Simulation summary

tetragonal Au2Nb3 [I4/mmm], Mn atom occupying an Au lattice site, substituted fraction x = 1/10 by AM05 (remark: doubtful: it includes the strain energy of another functional's geometry) -> substitution energy E_sub 1.1 eV
(100)-oriented monoclinic Zn2Cd3S5 surface [C2], 13.4 Å thick by PBEsol -> γ_surf 0.9 J/m2
monoclinic Ga4Au2Sc3 [C2/m] by PET-MAD-S 1.6 (machine-learned potential) -> atomic volume 18 Å³ per atom
(001)-oriented MnP-type nickel monosilicide surface [Pnma], 8.3 Å thick by HSEsol (remark: doubtful: it includes the strain energy of another functional's geometry) -> γ_surf 2.2 J/m2